Calculated properties

Compound & Space group & Case & Method & Result \\
\hline
Fe2Pd8Al & C2/m & (100) surface, 6.6 Å film & PBEsol+DMFT & maximum long-time d-shell magnetic moment in the paramagnetic phase 3.115 Bohr magnetons; max. d-shell μ$_{inst}$ 3.193 Bohr magnetons \\
MgZr3Ru2 & P4/mmm & - & PBEsol+DMFT & maximum long-time d-shell magnetic moment in the paramagnetic phase 0.000 Bohr magnetons; max. d-shell μ$_{inst}$ 1.477 Bohr magnetons; mass enhancement m*/m 1.056 \\